## TaNb5Sb2 in P-4m2
r2SCAN results
imaginary part of the dielectric constant due to interband transitions at 3 eV: 22
imaginary part of the dielectric constant due to interband transitions at 5 eV: 9.7

## Y$_{2}$RuGa$_{4}$Ge$_{2}$ in I4/mmm
r2SCAN results
mean net atomic charge of Y from Bader analysis: 1.60 e
mean net atomic charge of Ru from Bader analysis: -1.01 e
mean net atomic charge of Ga from Bader analysis: 0.15 e
mean net atomic charge of Ge from Bader analysis: -1.39 e

## ZrIrPtCu in Pmmm
r2SCAN results
CIELAB lightness L*: 82
a*: 0.00
b* value: -1
C* (CIELAB color): 1

## Ba$_{8}$PdPtAg$_{2}$ in P2/m
r2SCAN results
mean net atomic charge of Ba from Bader analysis: 0.89 e
mean net atomic charge of Pd from Bader analysis: -1.84 e
mean net atomic charge of Pt from Bader analysis: -2.01 e
mean net atomic charge of Ag from Bader analysis: -1.65 e